Simulation summary

Fe3RbCs2F9 (#166) by PBE+U → a-axis lattice constant 6.343 Å, cell length c 22.68 Å